- Sc3Ta2N6 [C2/m]: r²SCAN net magnetic moment 0.00 μB per atom
- Li2BaPt2 [P-3m1]: PBE net magnetic moment 0.00 μB per atom
- Ac2NiVO6 [R-3]: r²SCAN+U net magnetic moment 0.30 μB per atom
- LaGdC4 [Cmmm]: r²SCAN net magnetic moment 0.00 μB per atom
- Cs3Au3P2 [Cmcm]: r²SCAN+rVV10 net magnetic moment 0.00 μB per atom
- Ra6Pr2Co4O15 [Cc]: r²SCAN (remark: 4f moments left out; the magnetic order is undecided) net magnetic moment 0.30 μB per atom
- Ba2ZnAs2 [Ibam]: r²SCAN net magnetic moment 0.00 μB per atom
- BaLuF5 [C2/c]: PBE net magnetic moment 0.00 μB per atom
- Li3ScO3 [R-3c]: r²SCAN net magnetic moment 0.00 μB per atom
- KCuZrS3 [Cmcm]: HSEsol net magnetic moment 0.00 μB per atom
- fluorite-type CoSi2 [Fm-3m]: PBE net magnetic moment 0.00 μB per atom
- KCo2S2 [I4/mmm]: r²SCAN (remark: the magnetic order is undecided) net magnetic moment 0.00 μB per atom